DFT results

According to LAK on r2SCAN geometries, an O atom (neighbours In at 2.09 Å (which has 5 O), In at 2.12 Å (5 O), In at 2.15 Å (4 O); 2.46 Å from the defect) at an O vacancy (charge 0; the missing O was bonded to 3 In; nearest metals In at 1.7 Å, In at 1.9 Å, In at 2.0 Å, Zn at 3.1 Å and Zn at 3.4 Å) in low-density amorphous InGaZnO4 (4.75 g/cm³) (remark: such values missed their lab check; a learned potential made the glass) has a quadrupole coupling C_Q of ¹⁷O of 3.63 MHz and a field-gradient asymmetry η of 0.66.